ZrFeNiPd3 (R3m) was studied in PET-OMat-S (machine-learned potential), where its cell volume per atom equals 15.6 Å³/atom. Cu4BaP2 (P2/m, No. 10) was studied in PET-OMat-S (machine-learned potential), where its cell volume per atom equals 17.6 Å³/atom. Within DFT-r2SCAN, NiCoY6Te2 (Pm, No. 6) is found to have a cell volume per atom of 26.0 Å³/atom. Within MACE-MPA-0 (machine-learned potential), BiRhSe (P213, No. 198) is found to have a cell volume per atom of 21.8 Å³/atom. TiRb2BrCl5 (I4mm, No. 107) was studied in PET-OMat-S+D3(BJ) (machine-learned potential), where its cell volume per atom equals 28.2 Å³/atom. Within DFT-r2SCAN, Al3Ni2V (P4/mmm, No. 123) is found to have a cell volume per atom of 12.5 Å³/atom. Within DFT-PBEsol, Cd2MgS2Se (Cm, No. 8) is found to have a cell volume per atom of 25.1 Å³/atom. Within PET-OMat-S (machine-learned potential), Al5PtCo4 (P4/mmm, No. 123) is found to have a cell volume per atom of 12.2 Å³/atom.